Simulation summary

ZrSi3O8 (Cmmm), neutral Si vacancy (site 2 of 2), 24-atom cell / r2SCAN / average outward relaxation of the first-neighbor shell around the defect 0.157 Å / largest host-atom relaxation distance 0.252 Å
Sr2Zn2As3 (C2/m), silver incorporated on the zinc sublattice (site 1 of 2), site fraction 1/12 / HSE06 / calculated widest DOS gap near the Fermi level EF 0.597 eV / calculated ε(lowest unoccupied) − ε(highest occupied) 0.000 eV